Formula; Case; Method; Remark; ΔE_b (positive if bound) with respect to F_i 8.9 Å deep in the GaAs, E_F = E_CBM(GaAs) [eV]
an As dangling bond (backed by two Ga and one Al) with added F near the interface of Al2O3 on As-terminated GaAs(001); 1.0 Å into the GaAs from interface 2, the lower As-terminated (001) face of GaAs against Al2O3; r²SCAN; "one site in one model; the site was built around H, so may be tight; a lower structure may be missing; the passivant doesn't stay bonded at the defect; the defect moves or rebonds away from this site; not checked against measurements"; 1.98